Computed values

Task: estimate the r2SCAN+rVV10 result for the band of the Si-H stretch of SiH bonded to three Si (5 modes per cell) at the reacting site before the step Si-H* + MoO2Cl2 → Si-MoO2Cl* + HCl on Si(110):H with one H on every atop site (lateral cell size 1.3 nm²).
Answer: lower end of the band's harmonic frequency range 2140 cm^-1, harmonic wavenumber of the highest mode in the band 2151 cm^-1, harmonic vibrational wavenumber for light polarised along the surface normal 2150 cm^-1 and harmonic frequency for in-plane polarization 2141 cm^-1

Q: What does r2SCAN+rVV10 give for the band of the antisymmetric C-H stretch of CH3 bonded to Si (6 modes per cell) at the reacting site after the step O-H* + SiMe3(NMe2) → O-SiMe3* + HNMe2 on (0001) facet of hexagonal wurtzite ZnO hydroxylated to 5.6 bridging OH sites per nm² (lateral cell size 1.1 nm²) (remark: such values missed their lab check in r2SCAN+rVV10; the slab has an unscreened polarization field; the product may have lower forms)?
A: The lower end of the band's harmonic frequency range is 3056 cm^-1, the harmonic wavenumber of the highest mode in the band is 3094 cm^-1, the harmonic vibrational wavenumber for light polarised along the surface normal is 3084 cm^-1 and the harmonic frequency for in-plane polarization is 3078 cm^-1.

Q: What does r2SCAN+rVV10 give for the band of the twist of CH2 bonded to C and N (mixed with the rock of CH3 bonded to C; the lower in wavenumber of 2 such; 2 modes per cell) at the reacting site after the step O-H* + Hf(NEtMe)4 → O-Hf(NEtMe)3* + HNEtMe on Ge(100)-(2×1) with coadsorbed OH and H (one pair per dimer, all OH along one edge of the dimer row) (lateral cell size 1.3 nm²) (remark: the product may have lower forms)?
A: The lower end of the band's harmonic frequency range is 1287 cm^-1 and the harmonic wavenumber of the highest mode in the band is 1292 cm^-1.

Q: What does r2SCAN+rVV10 give for the band of the rock of CH3 bonded to Si (mixed with the antisymmetric Si-C stretch of CH3 bonded to Si; the 2nd highest in wavenumber of 3 such; 2 modes per cell) at the reacting site after the step O-H* + SiMe3(NMe2) → O-SiMe3* + HNMe2 on 4H-SiC(0001), with one OH on each top Si atom (1.0 nm² cell) (remark: an idealized termination; the product may have lower forms)?
A: The lower end of the band's harmonic frequency range is 766 cm^-1 and the harmonic wavenumber of the highest mode in the band is 779 cm^-1.

Task: estimate the r2SCAN+rVV10 result for the band of the symmetric C-H stretch of CH3 bonded to O (8 modes per cell) on α-cristobalite SiO2(101) surface with 4.9 OCH3/nm² (lateral cell size 1.6 nm²) (remark: such values missed their lab check in r2SCAN+rVV10).
Answer: lower end of the band's harmonic frequency range 2995 cm^-1 and harmonic wavenumber of the highest mode in the band 3005 cm^-1

Q: What does r2SCAN+rVV10 give for the band of the Ti-F stretch of F bonded to Ti (6 modes per cell) on fluorinated anatase TiO2(001), with 4.7 terminal F per nm² (lateral cell size 1.3 nm²) (remark: such values missed their lab check in r2SCAN+rVV10; the real surface's full reconstruction is left out)?
A: The lower end of the band's harmonic frequency range is 750 cm^-1 and the harmonic wavenumber of the highest mode in the band is 813 cm^-1.

Task: estimate the r2SCAN+rVV10 result for the band of the antisymmetric C-H stretch of CH3 bonded to C (2 modes per cell) at the reacting site after the step OH* + EtSH → SEt* + H2O on hydroxylated m-HfO2(-111) with 2.3 terminal and 2.3 bridging OH groups per nm² (lateral cell size 1.3 nm²) (remark: such values missed their lab check in r2SCAN+rVV10; the product may have lower forms).
Answer: lower end of the band's harmonic frequency range 3080 cm^-1 and harmonic wavenumber of the highest mode in the band 3085 cm^-1

Task: estimate the r2SCAN+rVV10 result for the band of the rock of CH3 bonded to C (the 2nd highest in wavenumber of 3 such; 2 modes per cell) at the reacting site after the step AsH2C(CH3)3(g) → AsHC(CH3)3* + H* (at two bonded surface atoms (bare Al and bare As)) on clean AlAs(110) (lateral cell size 1.4 nm²) (remark: the product may have lower forms).
Answer: lower end of the band's harmonic frequency range 1033 cm^-1 and harmonic wavenumber of the highest mode in the band 1040 cm^-1

Q: What does r2SCAN+rVV10 give for the band of the Si-N stretch of NH2 bonded to Hf and Si (mixed with the motion of the slab's own bonds; 4 modes per cell) at the reacting site before the step N-HfCl3* + NH3 → N-HfCl2(NH2)* + HCl (earlier: HfCl4 binds at N-H and loses Cl as HCl) on β-Si3N4(0001) with 6.0 NH2 and 6.0 NH per nm² (1.5 nm² cell) (remark: such values missed their lab check in r2SCAN+rVV10)?
A: The lower end of the band's harmonic frequency range is 770 cm^-1, the harmonic wavenumber of the highest mode in the band is 841 cm^-1, the harmonic vibrational wavenumber for light polarised along the surface normal is 830 cm^-1 and the harmonic frequency for in-plane polarization is 790 cm^-1.

Q: What does r2SCAN+rVV10 give for the band of the antisymmetric deformation of CH3 bonded to Si (mixed with the antisymmetric deformation of CH3 bonded to Al and Si; 4 modes per cell) at the reacting site after the step SiMe3(NMe2) → SiMe3* + NMe2* on bare AlN(10-10) (lateral cell size 0.9 nm²) (remark: the product may have lower forms)?
A: The lower end of the band's harmonic frequency range is 1415 cm^-1 and the harmonic wavenumber of the highest mode in the band is 1470 cm^-1.

Q: What does r2SCAN+rVV10 give for the band of the bend of OH bonded to Ga (mixed with the bend of OH bonded to two Ga; the 4th highest in wavenumber of 4 such; 2 modes per cell) on hydroxylated (010) surface of β-Ga2O3 with terminal and bridging OH densities of 5.8 and 5.8 nm⁻² respectively (lateral cell size 1.4 nm²) (remark: such values missed their lab check in r2SCAN+rVV10; noisy force constants)?
A: The lower end of the band's harmonic frequency range is 784 cm^-1 and the harmonic wavenumber of the highest mode in the band is 792 cm^-1.

Task: estimate the r2SCAN+rVV10 result for the band of the torsion of OH bonded to Ga (mixed with the Ga-O stretch of OH2 bonded to Ga; the 3rd highest in wavenumber of 4 such; 2 modes per cell) on (3 OH + H2O)/GaN(0001) with one adsorbate atop every surface Ga (lateral cell size 1.0 nm²) (remark: the slab has an unscreened polarization field).
Answer: lower end of the band's harmonic frequency range 455 cm^-1 and harmonic wavenumber of the highest mode in the band 469 cm^-1

Q: What does r2SCAN+rVV10 give for the band of the O-H stretch of OH bonded to two Zr (6 modes per cell) on hydroxylated (-111)-oriented monoclinic ZrO2 surface with 4.5 × 10¹⁴ bridging OH/cm² (lateral cell size 1.3 nm²) (remark: such values missed their lab check in r2SCAN+rVV10)?
A: The lower end of the band's harmonic frequency range is 3746 cm^-1 and the harmonic wavenumber of the highest mode in the band is 3777 cm^-1.

Q: What does r2SCAN+rVV10 give for the band of the antisymmetric deformation of CH3 bonded to Si (6 modes per cell) at the reacting site after the step O-H* + SiMe3(NMe2) → O-SiMe3* + HNMe2 on hydroxylated α-Al2O3(0001), with 15.3 bridging OH per nm² (1.4 nm² cell) (remark: such values missed their lab check in r2SCAN+rVV10; the product may have lower forms)?
A: The lower end of the band's harmonic frequency range is 1437 cm^-1 and the harmonic wavenumber of the highest mode in the band is 1485 cm^-1.

Task: estimate the r2SCAN+rVV10 result for the band of the rock of SH2 bonded to Zn (mixed with the bend of SH bonded to Zn; the lower in wavenumber of 2 such; 3 modes per cell) on H2S/zb-ZnS(110) (one molecule per top-layer Zn, 1/3 dissociated into SH and H) (lateral cell size 1.2 nm²).
Answer: lower end of the band's harmonic frequency range 593 cm^-1 and harmonic wavenumber of the highest mode in the band 614 cm^-1

Q: What does r2SCAN+rVV10 give for the band of the bend of OH bonded to three Y (the lower in wavenumber of 2 such; 6 modes per cell) on hydroxyl-bearing (111) face of Y2O3 (bixbyite structure) with 3.1 OH per nm² in bridging sites (lateral cell size 1.9 nm²) (remark: such values missed their lab check in r2SCAN+rVV10)?
A: The lower end of the band's harmonic frequency range is 485 cm^-1, the harmonic wavenumber of the highest mode in the band is 515 cm^-1, the harmonic vibrational wavenumber for light polarised along the surface normal is 507 cm^-1 and the harmonic frequency for in-plane polarization is 502 cm^-1.

Q: What does r2SCAN+rVV10 give for the band of the antisymmetric deformation of GeH3 bonded to Si (2 modes per cell) at the reacting site after the step GeH4(g) → GeH3* + H* (at the two atoms of one dimer (bare Si and bare Si)) on clean Si0.5Ge0.5(001)-2×1 (lateral cell size 2.5 nm²) (remark: the product may have lower forms)?
A: The lower end of the band's harmonic frequency range is 874 cm^-1 and the harmonic wavenumber of the highest mode in the band is 879 cm^-1.

Q: What does r2SCAN+rVV10 give for the band of the antisymmetric deformation of CH3 bonded to C (2 modes per cell) at the reacting site after the step EtSH → SEt* + H* (EtSH dissociates at a bond to H) on clean Cu(111) surface (lateral cell size 0.9 nm²) (remark: such values missed their lab check in r2SCAN+rVV10; the product may have lower forms)?
A: The lower end of the band's harmonic frequency range is 1462 cm^-1 and the harmonic wavenumber of the highest mode in the band is 1470 cm^-1.

Task: estimate the r2SCAN+rVV10 result for the band of the bend of OH bonded to two Sr (mixed with the skeletal bend at OH bonded to two Sr and Ti; 5 modes per cell) on hydroxylated tetragonal SrTiO3(001), SrO-ended, with 3.3 OH that bridge two Sr and 3.3 lattice OH per nm² (lateral cell size 1.2 nm²) (remark: such values missed their lab check in r2SCAN+rVV10; the real surface's full reconstruction is left out).
Answer: lower end of the band's harmonic frequency range 452 cm^-1 and harmonic wavenumber of the highest mode in the band 482 cm^-1